Calculated properties

| Crystal | Space group | Method | Result |
|---|---|---|---|
| tetragonal BaSr<sub>4</sub>Au<sub>2</sub>O<sub>8</sub> | I4/mmm, no. 139 | r2SCAN | occupation n_5p per Ba atom 5.8; normalized first moment of the occupied Ba 5p projected density of states about the VBM -11.13 eV; occupation n_5d per Au atom 8.8; normalized first moment of the occupied Au 5d projected density of states about the VBM -4.13 eV; occupation n_2p per O atom 5.2; normalized first moment of the occupied O 2p projected density of states about the VBM -2.00 eV |
| monoclinic K<sub>2</sub>MoBr<sub>4</sub>Cl<sub>2</sub> | C2/m, no. 12 | r²SCAN+U+rVV10 | occupation n_3p per Cl atom 5.4; normalized first moment of the occupied Cl 3p projected density of states about the VBM -2.32 eV |
| Ti3Rh4In | R-3m | r2SCAN | occupation n_3d per Ti atom 2.7; E<sub>F</sub>-referenced center of mass of the occupied Ti 3d partial DOS -2.87 eV; occupation n_4d per Rh atom 8.3; E<sub>F</sub>-referenced center of mass of the occupied Rh 4d partial DOS -3.31 eV; occupation n_5s per In atom 1.2; E<sub>F</sub>-referenced center of mass of the occupied In 5s partial DOS -6.56 eV |
| La2Rh3ZnSb4 | P-4m2 | r2SCAN | occupation n_5d per La atom 2.2; E<sub>F</sub>-referenced center of mass of the occupied La 5d partial DOS -2.53 eV; occupation n_4f per La atom 0.2; E<sub>F</sub>-referenced center of mass of the occupied La 4f partial DOS -1.60 eV; occupation n_4d per Rh atom 8.5; E<sub>F</sub>-referenced center of mass of the occupied Rh 4d partial DOS -2.61 eV |